Simulation summary

Within PBEsol+DMFT, CrN4NbV2 in R3m is found to have a largest local d moment surviving at long times in the paramagnet of 2.504 μ_B and a maximum equal-time d-shell moment of 2.819 μ_B.

Within PBEsol+DMFT, Cr2CuPt9 in I4/mmm (I4/mmm ordering, 56% unlike pairs) is found to have a largest local d moment surviving at long times in the paramagnet of 3.399 μ_B and a maximum equal-time d-shell moment of 3.670 μ_B.